| Formula | Symmetry | Case | Functional | Result |
|---|---|---|---|---|
| HfZrNi4B4 | Cmmm | +1.2% shear strain between [001] and [010] | PET-MAD-S 1.6 (machine-learned potential) | lowest optical phonon at the zone centre (negative if imaginary) 136.8 cm⁻¹ |
| copper gallium diselenide | P-4m2, no. 115 | - | DFT-LDA | lowest optical phonon at the zone centre (negative if imaginary) 59.09 cm⁻¹ |
| RhTi2 | I4/mmm, no. 139 | - | PET-MAD-S 1.6 (machine-learned potential) | lowest optical phonon at the zone centre (negative if imaginary) 184.7 cm⁻¹ |
| SnLiBr3 | P2_1/m, no. 11 | +3.38% [100]/[010] shear strain | r2SCAN+D3(BJ)-ATM | lowest optical phonon at the zone centre (negative if imaginary) 25.99 cm⁻¹; mean electronic relative permittivity 4.015; long-wavelength refractive index (mean over directions) 2.004 |
| ZrTaFe2 | P4/mmm | - | PET-OMat-S (machine-learned potential) | lowest optical phonon at the zone centre (negative if imaginary) 93.02 cm⁻¹ |
| CuPt2Y | P4/mmm, no. 123 | - | HISS | lowest optical phonon at the zone centre (negative if imaginary) 103.3 cm⁻¹ |
| germanium ditelluride | Fdd2, no. 43 | +1.5% (001) biaxial strain | DFT (r2SCAN) | lowest optical phonon at the zone centre (negative if imaginary) 12.59 cm⁻¹ |
| Ga2ZrSi | P4/mmm, no. 123 | - | hybrid DFT (HSE06) | lowest optical phonon at the zone centre (negative if imaginary) -121.7 cm⁻¹ |
| BiAlO2S | P4mm | - | DFT (PBEsol) | lowest optical phonon at the zone centre (negative if imaginary) 135.7 cm⁻¹ |
| ordered Sn0.1Si0.9 | I-4, no. 82 | - | DFT (PBEsol) | lowest optical phonon at the zone centre (negative if imaginary) 120.1 cm⁻¹ |
| AuMoV2 | P4/mmm, no. 123 | same cell size and shape as Ti2MoAu | DFT (PBEsol) | lowest optical phonon at the zone centre (negative if imaginary) 95.71 cm⁻¹ |
| BeCdSSe | Pmn2_1, no. 31 | +1.6% (001) biaxial strain | DFT (r2SCAN) | lowest optical phonon at the zone centre (negative if imaginary) 48.62 cm⁻¹; mean electronic relative permittivity 5.622; long-wavelength refractive index (mean over directions) 2.371 |
| AlCl2I | C2/m, no. 12 | same cell size and shape as GaCl2I | rVV10 | lowest optical phonon at the zone centre (negative if imaginary) 37.27 cm⁻¹ |
| LuScCS | R3m | - | PET-OMat-S (machine-learned potential) | lowest optical phonon at the zone centre (negative if imaginary) 146.6 cm⁻¹ |
| Zn3CdS2Se2 | P3m1, no. 156 | - | PET-OMAD-S (machine-learned potential) | lowest optical phonon at the zone centre (negative if imaginary) 36.54 cm⁻¹; mean lattice thermal conductivity at 300 K 8.322 W/(m K); lattice thermal conductivity across the c axis at 300 K 9.231 W/(m K); lattice thermal conductivity along the c axis at 300 K 6.503 W/(m K); mean lattice thermal conductivity at 300 K with a single isotope of each element 8.603 W/(m K) |
| SrAg4P2 | R-3m, no. 166 | - | hybrid DFT (HSE06) | lowest optical phonon at the zone centre (negative if imaginary) 41.04 cm⁻¹ |